Simulation summary

1. MoTcZr$_{8}$ (space group P4/m): r²SCAN total magnetic moment per atom 0.00 μ_B/atom
2. rock-salt MgSe (space group Fm-3m): r²SCAN+rVV10 average volume per atom 20.3 Å³/atom